Simulation summary

NiSi [Pnma], MnP prototype, b < a < c setting, isotropic in-plane tensile strain in (010), perpendicular direction free to relax | r²SCAN | Ni–Ni distance for the most elongated neighbor pair under 14% biaxial strain 3.007 Å | Ni–Ni distance for the most elongated neighbor pair under 16% biaxial strain 3.060 Å | Ni–Ni distance for the most elongated neighbor pair under 17% biaxial strain 3.092 Å | Ni–Ni distance for the most elongated neighbor pair under 17.6% biaxial strain 3.113 Å | Ni–Ni distance for the most elongated neighbor pair under 18% biaxial strain 3.135 Å | Ni–Ni distance for the most elongated neighbor pair under 18.5% biaxial strain 3.163 Å